[rev-vdW-DF2] α-cristobalite SiO2(101) with 4.9 single silanols per nm², band of the Hf-C stretch of CH3 bonded to Hf (mixed with the torsion of OH bonded to Si; one mode per cell) at the reacting site after the step O-H* + HfCp2Me2 → O-Hf(C5H5)2Me* + CH4, 1.6 nm² cell (remark: the product may have lower forms): d_avg of the bonds involved in the stretching mode = 2.274 Å